Within HSE, O-site Cl ($\mathrm{Cl_{O}}$) (5-fold site) in 6H hexagonal perovskite Ta$_{2}$SrBa$_{3}$O$_{9}$ (1 in 18) is found to have a calculated largest eigenvalue gap in the neighborhood of the Fermi level of 3.872 eV, a calculated ε(lowest unoccupied) − ε(highest occupied) of 1.302 eV, a net μ$_{spin}$ per cell of 1 Bohr magnetons and a highest spin magnetic moment among all atomic sites of 0.183 Bohr magnetons.